Computed values

Ba24N7HF24 in Cm by r²SCANh → mass density 4.99 g/cm³
monoclinic AlZn$_5$Cu$_{12}$LaGe$_5$Se$_{24}$ in #5 by HSE06 → magnetic moment per atom 0.00 μB per atom
monoclinic In$_3$Li$_3$SiTe$_4$Se$_4$ in #7 by r²SCAN+rVV10 → calculated electronic band gap 1.88 eV
La2SbS in R-3m by r²SCAN+rVV10 → mass density 6.00 g/cm³, decomposition energy ΔE$_d$ (compound minus competing phases) 39 meV/atom, cohesive energy 5.54 eV/atom, density of states at the Fermi level 0.45 per eV per atom
triclinic Sn$_6$Ga$_{17}$SbO$_{40}$ in #1 by r²SCANh → mass density 5.87 g/cm³
tetragonal ordered Hg$_{0.5}$Zn$_{0.5}$Sn$_{0.75}$Ge$_{0.25}$P$_2$ in #81 by r²SCAN+rVV10 → volume per atom 23.0 Å^3/atom
monoclinic V$_2$NaO$_5$ in #12 by r²SCAN → formation energy -2.56 eV/atom
monoclinic lithium metaplumbate in #15 by G0W0 from r²SCAN (with r²SCAN's spin-orbit coupling added) → calculated G0W0+SOC direct band gap 2.76 eV, calculated offset of the smallest direct gap above the band gap in G0W0 with SOC 0.20 eV
triclinic Rh$_4$Pd$_{20}$Te$_{15}$ in #1, non-spin-polarized by r²SCAN → volume per atom 21.4 Å^3/atom
orthorhombic GaLaN(101) surface in #63 by r²SCAN+rVV10 → electron work function 2.93 eV
tetragonal Ga$_4$Cu$_3$Se$_8$ in #119 by r²SCAN+rVV10 → volume per atom 22.1 Å^3/atom
tetragonal TiBa$_3$O$_5$ in #140 by PBEsol → shear modulus 38 GPa, elastic modulus (E) 98 GPa